Simulation summary

When Ge3C (R-3m) is calculated with DFT (PBEsol), the formation energy per atom is 0.56 eV/atom.
When Ca2HgNSb (P4/mmm) is calculated with PET-MAD-S 1.6 (machine-learned potential), the formation energy per atom is -0.74 eV/atom.
When Ba4Mg2Sb3As (Cm) is calculated with PBEsol+D3 (remark: doubtful: it includes the strain energy of another functional's geometry), the formation energy per atom is -0.97 eV/atom.
When AlGaSTe2 (Cc) is calculated with optB88-vdW (remark: doubtful: it includes the strain energy of another functional's geometry), the formation energy per atom is -0.59 eV/atom.
When Sc3AlN4 (Cmmm) is calculated with HSE06 hybrid DFT, the formation energy per atom is -1.85 eV/atom.
We ran PET-MAD-S 1.6 (machine-learned potential) on LaAlCl6 (Fm-3m) and found that its formation energy per atom is -2.12 eV/atom.
When YCu3P2 (P-3m1) is calculated with PET-OMAD-S (machine-learned potential), the formation energy per atom is -0.62 eV/atom.
We ran SCAN on HfTaAg (P4/nmm) and found that its formation energy per atom is -0.08 eV/atom.
We ran PBEsol+D3(BJ) on Mg2CdZnO4 (R3m) and found that its formation energy per atom is -2.15 eV/atom.
We ran PET-OMat-S (machine-learned potential) on Sr2CuZn (R3m) and found that its formation energy per atom is -0.17 eV/atom.
We ran LAK on LiInS2 (R-3m) and found that its formation energy per atom is -1.15 eV/atom.
When AlPTe3Se (P1) is calculated with r2SCAN+rVV10, the formation energy per atom is -0.19 eV/atom.